r2SCAN molecular dynamics run on Pt(111) without adsorbates, one impact of a neutral 6.8 eV Xe atom, approach at 30° from perpendicular, extrapolated incoming path passing two first-layer Pt atoms at 1.18 and 1.58 Å, target temperature 0 K, depth increasing inward from the highest host atom (remark: one trajectory, not a mean) finished: depth coordinate of the projectile at time 123.2 fs = -1.82 Å, depth coordinate of the projectile at time 159.2 fs = -2.13 Å, depth coordinate of the projectile at time 195.2 fs = -2.59 Å, depth coordinate of the projectile at time 225.2 fs = -3.00 Å, depth coordinate of the projectile at time 291.2 fs = -3.90 Å, depth coordinate of the projectile at time 327.2 fs = -4.37 Å
r2SCAN molecular dynamics run on Si(100)-2×1 fully covered by F-Si-Si-F dimers, one impact of a neutral 5 eV Cl atom, incident along the normal, on a line that passes 1.31 Å from Si 2.5 Å below the top and 0.63 Å from Si 3.9 Å below the top, slab at 0 K, depths below the host's highest atom, negative above it (remark: one trajectory, not a mean) finished: depth coordinate of the projectile at time 1.3 fs = -4.00 Å, depth coordinate of the projectile at time 13.2 fs = -3.37 Å, depth coordinate of the projectile at time 25.3 fs = -2.74 Å, depth coordinate of the projectile at time 37.6 fs = -2.11 Å, depth coordinate of the projectile at time 50.1 fs = -1.48 Å, depth coordinate of the projectile at time 62.2 fs = -0.85 Å
r2SCAN molecular dynamics run on W(100) without adsorbates, one impact of a neutral 8 eV He atom, θ = 0° from the surface normal, impact parameter b = 0.90 Å (W, top layer) and 1.31 Å (W, depth 1.5 Å), T_slab = 0 K, depth = 0 at the topmost host atom, negative above (remark: one trajectory, not a mean) finished: depth coordinate of the projectile at time 19.8 fs = -0.85 Å, depth coordinate of the projectile at time 23.9 fs = -1.05 Å, depth coordinate of the projectile at time 31.1 fs = -1.63 Å, depth coordinate of the projectile at time 38.1 fs = -2.28 Å, depth coordinate of the projectile at time 44.9 fs = -2.98 Å, depth coordinate of the projectile at time 51.8 fs = -3.69 Å